{"formula": "As2 Ba1 Mg1 Sn1(100) slab", "sg": "Cmc2_1", "case": "slab thickness = 4.5 Å", "xc": "HSE", "remark": "doubtful: it includes the strain energy of another functional's geometry", "surface energy [J/m²]": 0.4}
{"formula": "Ag2 Ge1 Si1 Sr1", "sg": "I4mm", "xc": "HSE", "remark": "doubtful: it includes the strain energy of another functional's geometry", "energy of formation [eV per atom]": -0.3}
{"formula": "As1 Cu3 S4", "sg": "P-43m", "case": "Mg dopant on an As site, site fraction 1/4", "xc": "GGA-PBEsol", "density of states within about 0.4 eV of the Fermi level [states/eV per atom]": 0.465}
{"formula": "C2 Ga2 Mn1 Ta3", "sg": "P3m1", "xc": "r²SCAN", "remark": "doubtful", "net spin moment of the cell [μB]": 11.88}